Simulation summary

## tetragonal CsK₂OsO₄(100) surface (I4̄m2, no. 119), 16.0 Å slab
r2SCAN results
specific surface energy: 0.36 J/m2

## tetragonal Mg₅In₂Ga(100) surface (I4/mmm, no. 139), 4.5 Å slab
PBEsol results
specific surface energy: 0.69 J/m2

## Ga3N2P (Imm2), (100) surface, 10.2 Å film
HSE06 results
specific surface energy: 0.95 J/m2

## rhombohedral Au₂SnSb(101̄0) surface (R3̄m, no. 166), 11.7 Å slab
r2SCAN results
remark: doubtful: the cell, or its vacuum, may be too small for this result
specific surface energy: 0.67 J/m2

## orthorhombic Cu₅Ge(100) surface (Cmmm, no. 65), 7.3 Å slab
r²SCAN-L results
remark: doubtful: it includes the strain energy of another functional's geometry
specific surface energy: 1.28 J/m2

## orthorhombic Ti₅WGe₂Si₂(100) surface (Cmmm, no. 65), 7.1 Å slab
PET-OMAD-S (machine-learned potential) results
specific surface energy: 1.95 J/m2

## tetragonal SrRuSi₃(100) surface (I4mm, no. 107), 4.2 Å slab
HSEsol results
remark: doubtful: it includes the strain energy of another functional's geometry
specific surface energy: 1.30 J/m2

## Hf2TaMoSi2 (Pmn21), (100) surface, 3.5 Å film
PBEsol results
specific surface energy: 2.71 J/m2

## orthorhombic Sc₃BiTe₂(001) surface (Immm, no. 71), 18.6 Å slab
PET-OMat-S (machine-learned potential) results
specific surface energy: 0.58 J/m2

## Mn5Fe2Ni3 (P4/mmm), (110) surface, 8.0 Å film
r2SCAN results
specific surface energy: 2.02 J/m2

## tetragonal CuAl₂Se₄(101) surface (I4̄2m, no. 121), 14.3 Å slab
r²SCAN+SOC results
remark: doubtful: it includes the strain energy of another functional's geometry
specific surface energy: 0.63 J/m2

## tetragonal ZrTaC₂(100) surface (P4/nmm, no. 129), 8.0 Å slab
PET-MAD-S 1.6 (machine-learned potential) results
specific surface energy: 3.49 J/m2

## orthorhombic ZrMnGe(010) surface (Pnma, no. 62), 7.4 Å slab
PET-OMat-S (machine-learned potential) results
specific surface energy: 1.91 J/m2

## tetragonal RbSrSb(100) surface (P4/nmm, no. 129), 8.4 Å slab
PET-OMat-S+D3(BJ) (machine-learned potential) results
specific surface energy: 0.47 J/m2

## rhombohedral Ta₃Ru₄Al(112̄0) surface (R3̄m, no. 166), 6.6 Å slab
HSE06 results
remark: doubtful: it includes the strain energy of another functional's geometry
specific surface energy: 2.50 J/m2

## monoclinic NaO₄I(001) surface (C2/c, no. 15), 5.9 Å slab
revTPSS results
remark: doubtful: it includes the strain energy of another functional's geometry
specific surface energy: 0.13 J/m2

## Zr2CoNi (P21/m), (010) surface, 8.0 Å film
HISS results
remark: doubtful: it includes the strain energy of another functional's geometry
specific surface energy: 2.08 J/m2

## Ta4W5 (I4/mmm), (101) surface, 6.1 Å film
PET-OMAD-S (machine-learned potential) results
specific surface energy: 3.48 J/m2

## monoclinic MgAg₃ZnGa(100) surface (P2₁/m, no. 11), 22.2 Å slab
PET-OMat-S (machine-learned potential) results
specific surface energy: 0.77 J/m2

## orthorhombic YZr₂Ga(110) surface (Cmcm, no. 63), 4.2 Å slab
LDA results
remark: doubtful: it includes the strain energy of another functional's geometry
specific surface energy: 1.71 J/m2

## trigonal SrAu₂AgZn₂(101̄0) surface (P3̄m1, no. 164), 7.7 Å slab
HSE06 results
remark: doubtful: it includes the strain energy of another functional's geometry
specific surface energy: 0.95 J/m2

## BaZnOS (P3m1), (11-20) surface, 4.0 Å film
HSE06 results
specific surface energy: 0.43 J/m2

## MoIr8 (I4/mmm), (100) surface, 16.3 Å film
PET-MAD-S 1.6 (machine-learned potential) results
specific surface energy: 3.08 J/m2

## Fe3Al4 (I4/mmm), (100) surface, 4.5 Å film
MACE-MPA-0 (machine-learned potential) results
specific surface energy: 1.86 J/m2